First-principles data

Na2ScTiSe4 (sodium scandium titanium selenide) (P2/m) by DFT (PBEsol) (remark: doubtful) -> density of states within about 0.2 eV of the Fermi level 0.454 states/eV per atom
Sr2Pd3CuBi4 intermetallic (P-4m2), uniaxial strain ∥ [100]: -0.8% by optB86b-vdW -> density of states within about 0.2 eV of the Fermi level 0.451 states/eV per atom
As2 Cr3 O2 Pb2 (I-4m2), ε_biax = -1% in the (001) plane by HSE06 hybrid DFT (remark: doubtful) -> density of states within about 0.2 eV of the Fermi level 0.270 states/eV per atom, spin polarisation near the Fermi level 42.20 %, largest spin moment on one atom 3.668 μB, energy relative to the unstrained cell 1.259 meV/atom, mean in-plane stress, positive in tension -1.139 GPa
orthorhombic PdSn, uniaxial strain ∥ [100]: +1.5% by DFT (PBEsol) -> density of states within about 0.2 eV of the Fermi level 0.241 states/eV per atom, energy relative to the unstrained cell 0.917 meV/atom, uniaxial stress, positive in tension 1.148 GPa
KFeTa2O6 (potassium iron tantalum oxide) (Fm-3m) by r2SCAN meta-GGA (remark: not the ground state; doubtful: the run may have ended in a false, metastable or unconverged electronic or spin state) -> density of states within about 0.2 eV of the Fermi level 0.655 states/eV per atom, spin polarisation near the Fermi level -74.60 %, largest spin moment on one atom 3.284 μB
CsTiI3 (cesium titanium iodide) (P6_3/mmc), (10-10) in-plane biaxial strain of +2%, no out-of-plane cell relaxation by r2SCAN meta-GGA (remark: doubtful: the run may have ended in a false, metastable or unconverged electronic or spin state) -> density of states within about 0.2 eV of the Fermi level 0.852 states/eV per atom
Sn2ZrS3Te3 (P3m1), +0.8% uniaxial strain along [11-20] by mTASK -> density of states within about 0.2 eV of the Fermi level 0.146 states/eV per atom
IrNi intermetallic (Pm-3m) by r2SCAN meta-GGA -> density of states within about 0.2 eV of the Fermi level 1.077 states/eV per atom, mean Fermi velocity 4.322 10⁵ m/s, shear modulus (Hill average) 75.96 GPa, Young's modulus (Hill average) 210.3 GPa, elastic constant C11 311.6 GPa, elastic constant C12 299.5 GPa
CrB-type NbB (Cmcm), +2% biaxial strain in the (010) plane by DFT-LDA -> density of states within about 0.2 eV of the Fermi level 0.240 states/eV per atom, mean Fermi velocity 5.578 10⁵ m/s
MgAuAs (magnesium gold arsenide) (P6_3/mmc), at the lattice parameters of MgAuP by DFT (PBEsol) -> density of states within about 0.2 eV of the Fermi level 0.211 states/eV per atom
SrNi2Ga2 intermetallic (I4/mmm), at the lattice parameters of SrNi2Si2 by DFT (PBEsol) -> density of states within about 0.2 eV of the Fermi level 0.711 states/eV per atom
Ag7Ge (silver germanide) (Fm-3m) by vdW-DF2 -> density of states within about 0.2 eV of the Fermi level 0.277 states/eV per atom
Fe3Ni2 (P4/mmm), +1.6% uniaxial strain along [100], other dimensions held by HSE06 hybrid DFT (remark: doubtful: the cells may be in different spin or electronic states, so their differences needn't come from the stated change) -> density of states within about 0.2 eV of the Fermi level 0.430 states/eV per atom, spin polarisation near the Fermi level -57.35 %, largest spin moment on one atom 3.264 μB; vs measured: unstrained Fe0.6Ni0.4 (alloy, Fm-3m): ordered moment 2.44 μB (polycrystal, for Fe, 298 K, disordered, neutron scattering)
Pt1 Se2 Te4 Ti2 (P-6m2) by mBEEF -> density of states within about 0.2 eV of the Fermi level 0.548 states/eV per atom
MnB4 (manganese boride) (Pnnm), ε_biax = +1% in the (100) plane by DFT (PBEsol) -> density of states within about 0.2 eV of the Fermi level 0.178 states/eV per atom, spin polarisation near the Fermi level -19.42 %, largest spin moment on one atom 0.562 μB, energy relative to the unstrained cell 2.749 meV/atom, mean in-plane stress, positive in tension 7.359 GPa
CrTe2 (chromium telluride), two-dimensional (2D) nanosheet by DFT (PBEsol) -> density of states within about 0.2 eV of the Fermi level 0.658 states/eV per atom, spin polarisation near the Fermi level 70.98 %, largest spin moment on one atom 2.610 μB
Nb2C3 (niobium carbide) (Cmcm) by r2SCAN meta-GGA -> density of states within about 0.2 eV of the Fermi level 0.312 states/eV per atom
Y2NiAl4Si2 (yttrium nickel aluminum silicide) (I4/mmm) by PBEsol+SOC -> density of states within about 0.2 eV of the Fermi level 0.350 states/eV per atom
In5 N4 P1 (R3m), uniaxial strain ∥ [11-20]: +1% by r2SCAN meta-GGA -> density of states within about 0.2 eV of the Fermi level 0.064 states/eV per atom, energy relative to the unstrained cell 0.557 meV/atom, uniaxial stress, positive in tension 1.141 GPa
PdO2F (C2221), +3% biaxial strain in the (010) plane by r²SCAN+SOC -> density of states within about 0.2 eV of the Fermi level 0.494 states/eV per atom, energy relative to the unstrained cell 9.083 meV/atom, mean in-plane stress, positive in tension 3.833 GPa
Co2PtNi3 intermetallic (P3m1) by AM05 -> density of states within about 0.2 eV of the Fermi level 1.249 states/eV per atom, spin polarisation near the Fermi level -72.72 %, largest spin moment on one atom 1.752 μB
Au4MnTe4 (gold manganese telluride) (I-42m) by r2SCAN meta-GGA -> density of states within about 0.2 eV of the Fermi level 0.427 states/eV per atom, spin polarisation near the Fermi level 21.91 %, largest spin moment on one atom 4.364 μB
S2 Sc3 Te2 (C2/m) by DFT (PBEsol) -> density of states within about 0.2 eV of the Fermi level 0.305 states/eV per atom
TiPtNiHg intermetallic (I-4m2) by WC -> density of states within about 0.2 eV of the Fermi level 0.972 states/eV per atom, mean Fermi velocity 1.534 10⁵ m/s
Ga4NAs3 (Cm), +1.5% shear strain between [010] and [100] by DFT-LDA -> density of states within about 0.2 eV of the Fermi level 0.052 states/eV per atom
Sc4ZnCdGa2 (P4/mmm) by DFT-LDA -> density of states within about 0.2 eV of the Fermi level 0.737 states/eV per atom
ScAlSb2 (scandium aluminum antimonide) (P6_3mc) by TPSS -> density of states within about 0.2 eV of the Fermi level 0.163 states/eV per atom
Zr2VW3 intermetallic (P4/mmm) by rVV10 -> density of states within about 0.2 eV of the Fermi level 1.339 states/eV per atom
MnCo3Pt2Ni2 intermetallic (P-4m2) by MS-B86bl -> density of states within about 0.2 eV of the Fermi level 0.550 states/eV per atom, spin polarisation near the Fermi level -33.84 %, largest spin moment on one atom 3.573 μB
V3Te4 (vanadium telluride) (C2/m), shear strain of +4.5% between the [100] and [010] directions by r2SCAN meta-GGA -> density of states within about 0.2 eV of the Fermi level 0.544 states/eV per atom, spin polarisation near the Fermi level 17.49 %, largest spin moment on one atom 2.230 μB
Cr3Ir (Pm-3n), at 15 GPa by DFT (PBEsol) -> density of states within about 0.2 eV of the Fermi level 1.370 states/eV per atom
V2MoSe4Te2 (P-6m2) by mBEEF -> density of states within about 0.2 eV of the Fermi level 0.252 states/eV per atom, spin polarisation near the Fermi level 37.14 %, largest spin moment on one atom 1.381 μB